cubic Ba2RuSnO6 (Fm-3m) | MACE-MPA-0 (machine-learned potential) | formation energy per atom: -2.05 eV atom⁻¹
SnGe (P63mc) | GFN1-xTB (tight binding) | atomic volume: 28.3 Å³ per atom
trigonal Ge2SbGaTe5 (P3m1), P3m1 ordering, 30% unlike pairs | rev-vdW-DF2 | calculated density: 6.262 g/cm^3 | mean nearest-neighbour distance: 2.897 Å | lattice parameter along the a axis: 4.175 Å | cell length c: 34.25 Å
tetragonal TiVO4 (I-4m2), fixed TiNbO4 cell | DFT (PBE) | electronic density of states near the Fermi level (within about 0.2 eV): 0.621 states/eV per atom | near-EF spin polarization: 99.49 % | maximum local spin moment: 0.838 μ_B
In4AsN3 (P-43m), +2.25% uniaxial strain along [111] | SCAN | E(ε) − E(0): 3.001 meV per atom | stress along the uniaxial loading direction (positive for tension): 3.103 GPa
cubic perovskite potassium magnesium hydride, (001) plane strained biaxially by +0.75% | HSEsol | calculated direct gap Eg,dir: 5.765 eV
wurtz-stannite copper zinc silicon sulfide, (001) plane strained biaxially by -3.6% | DFT (PBEsol) (remark: doubtful) | E(ε) − E(0): 25.55 meV per atom
trigonal GaAlN2 (P3m1), P3m1 ordering, 25% unlike pairs | HSE06 hybrid DFT | calculated E_gap: 3.89 eV
fluorite-type cobalt disilicide (Fm-3m), uniaxially strained by +1% along [111] | r2SCAN meta-GGA | calculated E_gap: 0.00 eV
orthorhombic PbTiO2S (Amm2) | DFT (PBE) | atomic volume: 16.4 Å³ per atom
orthorhombic Ru7Co (Pmmm), (001) plane strained biaxially by +2.4% | r2SCAN meta-GGA | calculated E_gap: 0.00 eV
tetragonal diiron arsenide (P4/nmm), spin polarisation off | DFT-LDA | electronic density of states near the Fermi level (within about 0.2 eV): 2.047 states/eV per atom
rhombohedral TaNb4N5 (R-3m) | PET-OMAD-S (machine-learned potential) (remark: without LO-TO splitting) | highest Γ-point phonon frequency: 604 1/cm
orthorhombic ZrMnNi (Amm2) | DFT (PBE) | formation energy per atom: -0.29 eV atom⁻¹
trigonal Ge3Si5 (P3m1), (0001) plane strained biaxially by -2% | PBE+rVV10L | E(ε) − E(0): 11.37 meV per atom | average in-plane normal stress (+ tensile, − compressive): -4.315 GPa
CaPtCdSn (Amm2), +3% biaxial strain in the (010) plane, other dimensions held | DFT (PBEsol) | calculated E_gap: 0.00 eV